HSE run on CaMg3O4 (Cmmm) finished: calculated smallest direct gap = 5.766 eV
HSE run on La3Sn (Pm-3m) finished: density of states within about 0.4 eV of the Fermi level = 0.946 states/eV per atom
r²SCAN run on Hf3Zn2In (P4/mmm) finished: lattice constant a = 3.039 Å, lattice constant c = 12.29 Å, density = 11.43 g/cm³, mean distance to the nearest neighbour = 2.891 Å
GGA-PBEsol run on Mg2Hg2ZnS5 (R3m), -0.75% biaxial strain in the (11-20) plane finished: lowest optical phonon at the zone centre (negative if imaginary) = 20.70 cm⁻¹
GAM run on CdAlPSe (R3m) finished: calculated smallest direct gap = 1.423 eV
r²SCAN run on Pd2Pt2Al (C2/m), on the lattice of Ni2Pt2Al finished: lowest optical phonon at the zone centre (negative if imaginary) = 126.9 cm⁻¹
DFT-LDA run on Au2CdZn (P4/mmm) finished: volume = 16 Å³ per atom
HSE run on BaScCuTe3 (Cmcm) finished: calculated smallest direct gap = 1.292 eV
DD-RSH-CAM run on KRb3Sr4Bi4 (I4mm) finished: calculated band gap = 1.5 eV
MS-PBEl run on full-Heusler TiRu2Ge finished: calculated smallest direct gap = 0.539 eV
r²SCAN run on ScLa (P-6m2) finished: density = 4.970 g/cm³, mean distance to the nearest neighbour = 3.480 Å, lattice constant a = 3.552 Å, lattice constant c = 5.623 Å, mean distance from the Sc site to its 12 nearest neighbours = 3.516 Å
HSE run on Al4Sn2TeS (I-4) finished: volume = 27 Å³ per atom
EAM (force field) run on Zr8Co3Ni (P422) finished: bulk modulus = 128 GPa
HSE run on Lu2O2Te (P-3m1), +1% biaxial strain in the (10-10) plane, other dimensions held finished: calculated band gap = 0.9 eV
r²SCAN+D3(BJ) run on Be4Te3O (P-43m) (remark: doubtful: it includes the strain energy of another functional's geometry) finished: energy of mixing from BeTe and BeO in the F-43m structure = 420.5 meV/atom
GGA-PBEsol run on GaB4P4Sb (I-4) finished: static dielectric constant = 12
N12 run on Co3PdC (Pm-3m) finished: density of states within about 0.2 eV of the Fermi level = 1.144 states/eV per atom, spin polarisation near the Fermi level = -61.20 %, largest spin moment on one atom = 0.947 μB
r²SCAN+D3(BJ)-ATM run on KRbH2F4 (I422), at 8 GPa finished: lowest optical phonon at the zone centre (negative if imaginary) = 38.72 cm⁻¹, mean electronic relative permittivity = 2.043, long-wavelength refractive index (mean over directions) = 1.429, birefringence (extraordinary less ordinary index) = -0.017
r²SCAN run on Ga2Se3 (I4_1md), +2.4% biaxial strain in the (001) plane finished: strain normal to the (001) plane = -1.116 %
r²SCAN run on NaMgLaAg (F-43m) finished: density of states within about 0.2 eV of the Fermi level = 0.902 states/eV per atom, mean Fermi velocity = 3.485 10⁵ m/s, Drude plasma energy (mean over directions) = 3.875 eV, resistivity times mean free path, ρλ (mean over directions) = 13.41 10⁻¹⁶ Ω m²
HSE run on B3P2N (P3m1) finished: formation energy = -0.3 eV per atom
GGA-PBEsol run on CdSiP2 chalcopyrite, -1% biaxial strain in the (100) plane finished: volume = 21 Å³ per atom
TPSS run on MoReSi (P-62m) finished: formation energy = -0.3 eV per atom
DFT-LDA run on SnGe2O6 (P-31m) finished: bulk modulus = 215 GPa